Calculated properties

When SnGeSi2O8 (P1, #1) (+1% biaxial strain in the (001) plane, other dimensions held) is calculated with DFT (LDA), the calculated smallest direct gap is 2.951 eV. We ran PBE0 on SnGaScMgN4 (Pm, #6) and found that its calculated smallest direct gap is 3.181 eV.